Simulation summary

Crystal & Symmetry & Theory & Calculated bandgap energy [eV] \\
\hline
monoclinic Sc2Te3 & C2/c, #15 & GW (G₀W₀@r²SCAN) & 0.99 \\